DFT results

[ωB97M-V//PBE0-D3(BJ)] gas-phase reaction [B(SiMe3)3]2 → 2 B(SiMe3)3 (remark: not checked against measurements; a species has a lower, rearranged form; the dimer is a loose pair): dissociation enthalpy at 298 K = 51.4 kJ/mol, reaction Gibbs energy, ΔrG, at T = 298 K and p = 1 bar = -19 kJ/mol, reaction Gibbs energy, ΔrG, at T = 500 K and p = 1 bar = -67 kJ/mol, reaction Gibbs energy, ΔrG, at T = 700 K and p = 1 bar = -114 kJ/mol
[r²SCAN-D4//PBE0-D3(BJ)] gas-phase reaction [NiCl2]2 → 2 NiCl2 (remark: not checked against measurements; a ground state's spin is unsure): dissociation enthalpy at 298 K = 127.7 kJ/mol
[CCSD(T)//PBE0-D3(BJ)] gas-phase reaction [Be(OMe)2]2 → 2 Be(OMe)2 (remark: not checked against measurements): dissociation enthalpy at 298 K = 240.6 kJ/mol
[PBE0-D3(BJ)] gas-phase reaction [SbI3]2 → 2 SbI3 (remark: not checked against measurements; the dimer is a loose pair): dissociation enthalpy at 298 K = 39.3 kJ/mol, entropy change of the reaction at 298 K and 1 bar = 172 J/(mol K)